formula, symmetry, theory, DOS near EF (about ±0.4 eV) [states/eV per atom]
Mo3NbS2Se6, "P-6m2, #187", rev-vdW-DF2, 0.211